First-principles data

- Ag5BaY4 (P4/mmm): r2SCAN elastic constant C11 82.7 GPa, elastic constant C12 46.3 GPa, elastic constant C13 45.1 GPa, elastic constant C33 90.9 GPa, elastic constant C44 24.1 GPa, elastic constant C66 31.6 GPa
- AuIn2O8Pu (C2/m): HSE06 computed band gap 2.04 eV
- Al5NbPd4 (P4/mmm): r2SCAN ε′(633 nm) -8.0, imaginary part of the dielectric function at 633 nm 13
- Ti2RuGe2 (P4/mbm): r2SCAN color coordinate L* 76, redness (a*) -1, yellowness (b*) 1, C* 2